Simulation summary

A neutral V vacancy in MgVO2 [I41/amd] was studied in r²SCAN+U, where its vacancy-induced change in total magnetic moment equals 3.24 Bohr magnetons.
Within r2SCAN, a neutral B vacancy in LiB6C [Amm2] is found to have a vacancy-induced change in total magnetic moment of 1 Bohr magnetons.
A neutral Sc vacancy in Ag1 Ga2 Sc3 [P$\bar{3}$m1, No. 164] was studied in r2SCAN, where its vacancy-induced change in total magnetic moment equals 0.00 Bohr magnetons.
Within r2SCAN, a neutral C vacancy in V2GeC [P63/mmc] is found to have a vacancy-induced change in total magnetic moment of 0.00 Bohr magnetons.
Within r2SCAN, a neutral Sc vacancy in In2 Pt2 Sc1 [P$\bar{3}$m1, No. 164] is found to have a vacancy-induced change in total magnetic moment of 0.00 Bohr magnetons.
Within r²SCAN+rVV10, a neutral Cd vacancy in Ag1 Al1 Cd1 Te3 [Cm, No. 8] is found to have a vacancy-induced change in total magnetic moment of 0.00 Bohr magnetons.
Within r2SCAN, a neutral O vacancy in Ba1 Mn2 O3 [Immm, No. 71] is found to have a vacancy-induced change in total magnetic moment of 0.00 Bohr magnetons.
Within r²SCAN+rVV10, a neutral Zn vacancy in N3 P1 Zn2 [Cmc2$_1$, No. 36] is found to have a vacancy-induced change in total magnetic moment of 1.99 Bohr magnetons.
A neutral Ba vacancy in LaIrSi-type BaPtAs was studied in r2SCAN, where its vacancy-induced change in total magnetic moment equals 0.00 Bohr magnetons.
Within r2SCAN, a neutral Ni vacancy in Co2 Ni13 [P$\bar{1}$, No. 2] is found to have a vacancy-induced change in total magnetic moment of -0.48 Bohr magnetons.
Within r2SCAN, a neutral Co vacancy in Co4 Fe3 Ga1 [P4/mmm, No. 123] is found to have a vacancy-induced change in total magnetic moment of -2.83 Bohr magnetons.
A neutral O vacancy in CdUO4 [Cmmm] was studied in r2SCAN, where its vacancy-induced change in total magnetic moment equals 0.00 Bohr magnetons.